Computed values

[r2SCAN on HSE06 geometries] bixbyite In2O3, Ir replacing In, charge +2, spin 1, on the In site with 6 O at a mean 2.18 Å, about Ci symmetry, nucleus: In with 6 O at 2.12 to 2.28 Å, 3.37 Å from the atom with the most spin, mean of 2 alike (remark: the isotropic part lacks core polarization): isotropic ¹¹⁵In hyperfine coupling a = -16.0 MHz, axial ¹¹⁵In hyperfine coupling b (A∥ = a + 2b) = 0.35 MHz
[RPBE//rev-vdW-DF2] surface reaction SiCl2_ad → SiCl_ad + Cl_ad on Si-terminated CoSi2(111) in the presence of 10.8 coadsorbed O per nm², slab cell with a surface area of 1.12 nm² (remark: the layer has a lower arrangement that the search missed; the surface itself rearranges; the layer rearranges into a lower form than its reference; may include a further rebuilding of the surface; only an estimate, as no saddle converged): energy of the transition state relative to the gas-phase reactant = -0.33 eV, energy of the transition state less that on the clean surface, both relative to the gas = 0.50 eV
[optB88-vdW//rev-vdW-DF2] RhCl(PF3)2 adsorbed on the Rh(211) surface precovered with 7.9 × 10^14 NH/cm², slab cell with a surface area of 1.78 nm² (remark: the same calculation in rev-vdW-DF2 missed its lab check on clean surfaces; an adsorbed state may be short-lived; it may split as it lands): adsorption energy (negative if bound) = -2.67 eV
[optB88-vdW//rev-vdW-DF2] the reaction Ni(CH2CHCH2)(Cp)* → Ni(CH2CHCH)(Cp)* + H* on Ni/Si-terminated NiSi(111) precovered with 2.6 N(CH3)2 per nm², 1.16 nm² cell (remark: the same calculation in rev-vdW-DF2 missed its lab check on clean surfaces' barriers; the layer rearranges into a higher form than its reference, and a lower one may exist; the barrier may be too low, as DFT didn't follow the whole path; it binds differently on the clean surface): energy of the transition state less that on the clean surface, both relative to the gas = 0.45 eV
[r2SCAN molecular dynamics] OH/H-terminated GaN(10-10) surface, with one OH atop every topmost Ga and one H atop every topmost N, recoil ejection of OH from the surface, OH with 1 O-Ga bond to the surface given 5.243 eV of translational energy straight out along the normal, its O starting 0.48 Å under the highest atom, single run in a 0.99 nm² cell at 0 K: gain in potential energy (at 7.28 fs) = 1.24 eV, gain in potential energy (at 15.85 fs) = 2.66 eV, gain in potential energy (at 26.35 fs) = 3.65 eV, gain in potential energy (at 39.85 fs) = 4.23 eV, gain in potential energy (at 57.85 fs) = 4.56 eV, gain in potential energy (at 78.85 fs) = 4.73 eV
[HSE] 2H-AlN, interstitial H atom paired with Zn replacing Al, charge -1, spin 1/2, about Cs symmetry, nucleus: Al with 4 N at 1.88 to 1.91 Å and 1 H at 1.96 Å, 1.96 Å from the atom with the most spin, mean of 2 alike (remark: this charge is never the stable one; the isotropic part lacks core polarization): principal ²⁷Al hyperfine value (smallest in size) = -12.4 MHz, principal ²⁷Al hyperfine value (middle in size) = -17.0 MHz, principal ²⁷Al hyperfine value (largest in size) = -17.1 MHz
[ωB97M-V/C-PCM//B3LYP-D4] the aqueous cleavage of the Si-Si bond of Si(OH)3-Si(OH)3 (a cluster model of silicon) by water, 3 further explicit waters, in pure water, associative path (remark: this method missed its lab check): Gibbs energy of the reactant complex relative to the separated reactants (25 °C) = 9.0 kJ/mol, Gibbs energy of the first intermediate relative to the separated reactants (adduct, 25 °C) = 92.1 kJ/mol, Gibbs energy of the second transition state relative to the separated reactants (Si-Si breaks, 25 °C) = 115.9 kJ/mol, Gibbs energy of the second intermediate relative to the separated reactants (with the bond broken and a new group on the center, 25 °C) = 61.3 kJ/mol, Gibbs energy of the third transition state relative to the separated reactants (3 H transfers, 25 °C) = 93.9 kJ/mol, Gibbs energy of the product complex relative to the separated reactants (25 °C) = -130.6 kJ/mol
[HSE] substitutional O on the site of a threefold N with two Si and one Ga neighbours, near the Si3N4/polar Al0.25Ga0.75N interface, 1.4 Å on the a-Si3N4 side of interface 1, Al0.25Ga0.75N(0001) metal face (remark: one site in one model; shallow levels aren't counted; the defect moves or rebonds away from this site; the carrier is trapped on other atoms nearby): stable charge with the Fermi level at the VBM of Al0.25Ga0.75N = 1 e, stable charge with the Fermi level at the CBM of Al0.25Ga0.75N = 0.00 e